| Formula | Symmetry | Theory | Result |
|---|---|---|---|
| BH2Mn2NaO11Si3 | P-1 | r2SCAN+U | magnetisation 0.55 T |
| AsB3La4Rh12 | Im-3m | r²SCAN | states at the Fermi level 0.61 per eV per atom |
| Cu2SrZn | R3m | r²SCAN | states at the Fermi level 0.44 per eV per atom |
| MoNbTaV | Imm2 | r²SCAN | formation energy -0.1 eV/atom |
| Fe4GaNb | F-43m | r²SCAN | field gradient Vzz (Nb) 0.00 ×10²¹ V/m²; field gradient Vzz (Fe) -9.36 ×10²¹ V/m²; field gradient's asymmetry (Fe) 0.00; field gradient Vzz (Ga) 0.00 ×10²¹ V/m² |
| RbBeCl3 | Cmc21 | r2SCAN+rVV10 | field gradient Vzz (Rb) 2.77 ×10²¹ V/m²; field gradient's asymmetry (Rb) 0.14; quadrupole coupling size (Rb) 8.93 MHz; highest NQR line (Rb) 4.48 MHz; field gradient Vzz (Be) -0.30 ×10²¹ V/m²; field gradient's asymmetry (Be) 0.55 |
| shandite-type Co3InS2Sn | - | r²SCAN | quadrupole coupling size (S) 10.3 MHz; highest NQR line (S) 5.16 MHz |
| stannite Cu2GeHgTe4 | I-42m | HSE06 | computed band gap 0.4 eV |
| In4NiRhSc2 | Amm2 | r²SCAN | mean Bader basin volume (Sc) 12.8 Å³; mean Bader basin volume (Ni) 18.0 Å³; mean Bader basin volume (Rh) 23.2 Å³; mean Bader basin volume (In) 22.5 Å³ |
| CsH5O6P2 | C2/c | r2SCAN shifted to the HSE06 gap | onset of direct absorption at 1 per μm 8.38 eV; computed onset above band gap 0.16 eV; onset of direct absorption at 10 per μm 8.70 eV; direct absorption at 589 nm 0.00 per μm; efficiency of an ideal solar cell 0.5 μm thick by direct absorption 0.0 % |
| Sn3Sr4Tl | Pmm2 | r²SCAN | states at the Fermi level 0.26 per eV per atom |
| BaVO2(SeO3)F | Pbca | r2SCAN shifted to the HSE06 gap | refractive index at 589 nm (along a) 1.90; refractive index at 589 nm (along b) 2.05; refractive index at 589 nm (along c) 1.87 |